Calculated properties

| formula | space group | functional | bulk modulus [GPa] |
|---|---|---|---|
| Cs2RbAuGe4 | Pmn21, No. 31 | r²SCAN+rVV10 | 21 |
| KIr2Ge2 | I4/mmm, No. 139 | r²SCAN | 56 |